Ca3PdIn3Ge2 (P31m), substitutional silicon on the germanium site (Si(Ge)), 1 in 6 / DFT-r2SCAN / cell parameter a 7.350 Å / cell length c 4.408 Å / average of the 9 shortest interatomic distances from the doping site 3.013 Å / lattice volume change on a per-atom basis -0.310 %
Hg2ZnS3 (C2), substitutional gallium on the mercury site (Ga(Hg)), 25% Ga / r²SCAN+D3(BJ) / cell parameter a 6.401 Å / cell length b 4.437 Å / cell length c 8.987 Å / average of the 2 shortest interatomic distances from the doping site 2.398 Å / lattice volume change on a per-atom basis -3.548 %
pyrite-type SnO2, substitutional rhodium on the tin site (Rh(Sn)), 1 in 16 / DFT-r2SCAN / cell parameter a 5.088 Å / average of the 6 shortest interatomic distances from the doping site 2.018 Å / lattice volume change on a per-atom basis -0.761 %
Ti6ZnBi (Pm-3), substitutional indium on the bismuth site (In(Bi)), 1 in 4 / DFT-r2SCAN / cell parameter a 5.165 Å / average of the 12 shortest interatomic distances from the doping site 2.883 Å / lattice volume change on a per-atom basis -0.520 %